Computed values

1. gaseous CH3C(CH2)CH3, 10 Pa in 100 Pa of N2: unimolecular rate theory on ωB97M(2)//PBE0-D3(BJ) (remark: the same calculation in ωB97M-V missed its lab check on main-group rates; faster routes may be missing) log10 of an upper bound on the total one-step unimolecular decomposition rate in s⁻¹ (100 °C) -34.7, log10 of an upper bound on the total one-step unimolecular decomposition rate in s⁻¹ (200 °C) -23.7, log10 of an upper bound on the total one-step unimolecular decomposition rate in s⁻¹ (300 °C) -16.4, log10 of an upper bound on the total one-step unimolecular decomposition rate in s⁻¹ (400 °C) -11.3, temperature at which an upper bound on the total one-step unimolecular decomposition rate reaches 0.01 s⁻¹ 715 °C
2. gaseous MoI4, 10 Pa mixed with 100 Pa of N₂: unimolecular rate theory on r2SCAN-D4//PBE0-D3(BJ) (remark: the same calculation in ωB97M-V missed its lab check on main-group rates) log10 of an upper bound on the total one-step unimolecular decomposition rate in s⁻¹ (100 °C) -16.6, log10 of an upper bound on the total one-step unimolecular decomposition rate in s⁻¹ (200 °C) -10.2, log10 of an upper bound on the total one-step unimolecular decomposition rate in s⁻¹ (300 °C) -6.2, log10 of an upper bound on the total one-step unimolecular decomposition rate in s⁻¹ (400 °C) -3.5, temperature at which an upper bound on the total one-step unimolecular decomposition rate reaches 0.01 s⁻¹ 475 °C
3. gaseous cyclo[C(CH(CH3)2)CH2CH2CH(CH3)CH2CH], 10 Pa mixed with 100 Pa of N₂: unimolecular rate theory on ωB97M(2)//PBE0-D3(BJ) (remark: the same calculation in ωB97M-V missed its lab check on main-group rates; faster routes may be missing) log10 of an upper bound on the total one-step unimolecular decomposition rate in s⁻¹ (100 °C) -24.4, log10 of an upper bound on the total one-step unimolecular decomposition rate in s⁻¹ (200 °C) -15.8, log10 of an upper bound on the total one-step unimolecular decomposition rate in s⁻¹ (300 °C) -9.7, log10 of an upper bound on the total one-step unimolecular decomposition rate in s⁻¹ (400 °C) -5.4, temperature at which an upper bound on the total one-step unimolecular decomposition rate reaches 0.01 s⁻¹ 505 °C
4. gaseous CH2CHC(O)CHCHCCH, 10 Pa mixed with 100 Pa of N₂: unimolecular rate theory on CCSD(T)//PBE0-D3(BJ) (remark: the same calculation in ωB97M-V missed its lab check on main-group rates; faster routes may be missing) log10 of an upper bound on the total one-step unimolecular decomposition rate in s⁻¹ (100 °C) -32.0, log10 of an upper bound on the total one-step unimolecular decomposition rate in s⁻¹ (200 °C) -21.0, log10 of an upper bound on the total one-step unimolecular decomposition rate in s⁻¹ (300 °C) -13.8, log10 of an upper bound on the total one-step unimolecular decomposition rate in s⁻¹ (400 °C) -8.7, temperature at which an upper bound on the total one-step unimolecular decomposition rate reaches 0.01 s⁻¹ 605 °C
5. gaseous Al(Me-amd)I2, 10 Pa in 100 Pa of N2, Me-amd: N,N'-dimethylacetamidinate: unimolecular rate theory on CCSD(T)//PBE0-D3(BJ) (remark: the same calculation in ωB97M-V missed its lab check on main-group rates) log10 of an upper bound on the total one-step unimolecular decomposition rate in s⁻¹ (100 °C) -23.0, log10 of an upper bound on the total one-step unimolecular decomposition rate in s⁻¹ (200 °C) -15.3, log10 of an upper bound on the total one-step unimolecular decomposition rate in s⁻¹ (300 °C) -10.2, log10 of an upper bound on the total one-step unimolecular decomposition rate in s⁻¹ (400 °C) -6.6, temperature at which an upper bound on the total one-step unimolecular decomposition rate reaches 0.01 s⁻¹ 595 °C
6. gaseous CH3CCN(CH3)CH3, 10 Pa mixed with 100 Pa of N₂: unimolecular rate theory on ωB97M(2)//PBE0-D3(BJ) (remark: the same calculation in ωB97M-V missed its lab check on main-group rates; faster routes may be missing) log10 of an upper bound on the total one-step unimolecular decomposition rate in s⁻¹ (100 °C) -20.5, log10 of an upper bound on the total one-step unimolecular decomposition rate in s⁻¹ (200 °C) -12.1, log10 of an upper bound on the total one-step unimolecular decomposition rate in s⁻¹ (300 °C) -6.7, log10 of an upper bound on the total one-step unimolecular decomposition rate in s⁻¹ (400 °C) -2.9, temperature at which an upper bound on the total one-step unimolecular decomposition rate reaches 0.01 s⁻¹ 430 °C
7. gaseous C6H6, 10 Pa in 100 Pa of N2: unimolecular rate theory on r2SCAN-D4//PBE0-D3(BJ) (remark: the same calculation in ωB97M-V missed its lab check on main-group rates; faster routes may be missing) log10 of an upper bound on the total one-step unimolecular decomposition rate in s⁻¹ (100 °C) -45.0, log10 of an upper bound on the total one-step unimolecular decomposition rate in s⁻¹ (200 °C) -31.8, log10 of an upper bound on the total one-step unimolecular decomposition rate in s⁻¹ (300 °C) -23.1, log10 of an upper bound on the total one-step unimolecular decomposition rate in s⁻¹ (400 °C) -17.0
8. gaseous AlH2(hfac), 10 Pa in 100 Pa of N2, hfac: hexafluoroacetylacetonate: unimolecular rate theory on ωB97M(2)//PBE0-D3(BJ) (remark: the same calculation in ωB97M-V missed its lab check on main-group rates) log10 of an upper bound on the total one-step unimolecular decomposition rate in s⁻¹ (100 °C) -22.1, log10 of an upper bound on the total one-step unimolecular decomposition rate in s⁻¹ (200 °C) -14.0, log10 of an upper bound on the total one-step unimolecular decomposition rate in s⁻¹ (300 °C) -8.7, log10 of an upper bound on the total one-step unimolecular decomposition rate in s⁻¹ (400 °C) -5.0, temperature at which an upper bound on the total one-step unimolecular decomposition rate reaches 0.01 s⁻¹ 510 °C
9. gaseous IrH(CO)4, 10 Pa mixed with 100 Pa of N₂: unimolecular rate theory on r2SCAN-D4//PBE0-D3(BJ) (remark: the same calculation in ωB97M-V missed its lab check on main-group rates) log10 of an upper bound on the total one-step unimolecular decomposition rate in s⁻¹ (100 °C) -0.3, log10 of an upper bound on the total one-step unimolecular decomposition rate in s⁻¹ (200 °C) 2.6, log10 of an upper bound on the total one-step unimolecular decomposition rate in s⁻¹ (300 °C) 4.2, log10 of an upper bound on the total one-step unimolecular decomposition rate in s⁻¹ (400 °C) 5.2, temperature at which an upper bound on the total one-step unimolecular decomposition rate reaches 0.01 s⁻¹ 60 °C
10. gaseous Al(iPr-amd)I2, 10 Pa in 100 Pa of N2, iPr-amd: N,N'-diisopropylacetamidinate: unimolecular rate theory on ωB97M-V//PBE0-D3(BJ) (remark: this method missed its lab check on main-group rates) log10 of an upper bound on the total one-step unimolecular decomposition rate in s⁻¹ (100 °C) -22.9, log10 of an upper bound on the total one-step unimolecular decomposition rate in s⁻¹ (200 °C) -14.2, log10 of an upper bound on the total one-step unimolecular decomposition rate in s⁻¹ (300 °C) -8.0, log10 of an upper bound on the total one-step unimolecular decomposition rate in s⁻¹ (400 °C) -3.7, temperature at which an upper bound on the total one-step unimolecular decomposition rate reaches 0.01 s⁻¹ 450 °C
11. gaseous CH3CH2CH2CH2CH3, 10 Pa mixed with 100 Pa of N₂: unimolecular rate theory on r2SCAN-D4//PBE0-D3(BJ) (remark: the same calculation in ωB97M-V missed its lab check on main-group rates; faster routes may be missing) log10 of an upper bound on the total one-step unimolecular decomposition rate in s⁻¹ (100 °C) -24.8, log10 of an upper bound on the total one-step unimolecular decomposition rate in s⁻¹ (200 °C) -15.1, log10 of an upper bound on the total one-step unimolecular decomposition rate in s⁻¹ (300 °C) -8.8, log10 of an upper bound on the total one-step unimolecular decomposition rate in s⁻¹ (400 °C) -4.3, temperature at which an upper bound on the total one-step unimolecular decomposition rate reaches 0.01 s⁻¹ 470 °C
12. gaseous Al(CH3)ClI, 10 Pa mixed with 100 Pa of N₂: unimolecular rate theory on CCSD(T)//PBE0-D3(BJ) (remark: the same calculation in ωB97M-V missed its lab check on main-group rates) log10 of an upper bound on the total one-step unimolecular decomposition rate in s⁻¹ (100 °C) -30.1, log10 of an upper bound on the total one-step unimolecular decomposition rate in s⁻¹ (200 °C) -20.1, log10 of an upper bound on the total one-step unimolecular decomposition rate in s⁻¹ (300 °C) -13.7, log10 of an upper bound on the total one-step unimolecular decomposition rate in s⁻¹ (400 °C) -9.3, temperature at which an upper bound on the total one-step unimolecular decomposition rate reaches 0.01 s⁻¹ 705 °C